Simulation summary

triclinic C24H12B2N4S4 (P-1, #2) by r2SCAN+rVV10 shifted to the HSE06 gap → RI (long-wavelength limit) 2.21, high-frequency dielectric constant 4.89, birefringence Δn at long wavelengths 1.179, Δn(589 nm) 2.283, direct absorption onset at α = 1 μm⁻¹ 1.34 eV, calculated absorption onset relative to the band gap 0.26 eV
hexagonal LaBaSi4N7 (P63mc, #186) by r²SCAN → average Bader volume per Ba atom 23.1 Å^3, average Bader volume per La atom 17.4 Å^3, average Bader volume per Si atom 3.6 Å^3, average Bader volume per N atom 16.0 Å^3
monoclinic NpCu2Cl6 (P21/c, #14) by r2SCAN+U+rVV10 → local magnetic moment on Np 2.89 μB
monoclinic Mn2Mg3Y4 (P2/m, #10) by r²SCAN → net spin moment 0.0 μB per atom